CoFeGa2 (#4); SevenNet-l3i5 (machine-learned potential); lowest ω_opt(Γ) (< 0 if imaginary) 63.95 cm-1
ScTaO4 (scandium tantalate) (#14); RPBE; hole effective mass (harmonic mean over directions) 1.463 m₀